First-principles data

CH2 adsorbed on Ir(211) already carrying 8.2 CH3 adsorbates per square nanometre, surface cell area 1.09 nm² by rev-vdW-DF2 (remark: the layer rearranges into a higher form than its reference, and a lower one may exist) → d_min(C–Ir), adsorbate C to surface Ir 2.01 Å, internal C-H bond length of the adsorbate 1.10 Å